DFT results

crystal & space group & method & density of electronic states at ε$_{F}$ [per eV per atom] \\
\hline
NaHf2Te4 & P2/m & r2SCAN+rVV10 & 0.35 \\
Ca2CoPt3Ge4 & P-4m2 & DFT (r2SCAN) & 0.41 \\
La$_{2}$Rh$_{5}$Zn$_{12}$ & R-3m, #166 & DFT (r2SCAN) & 0.45 \\
Ta$_{2}$NiTe$_{7}$ & C2/m, #12 & r2SCAN+rVV10 & 0.14 \\
AgIrO$_{3}$ & P-1, #2 & DFT (r2SCAN) & 0.25 \\
Y$_{2}$Al$_{2}$Ge & Cmcm, #63 & DFT (r2SCAN) & 0.49 \\
Ti$_{3}$Co$_{2}$Ag & P4/mmm, #123 & DFT (r2SCAN) & 0.63 \\
FeRh$_{9}$Zn$_{2}$ & P4/mmm, #123 & DFT (r2SCAN) & 1.00 \\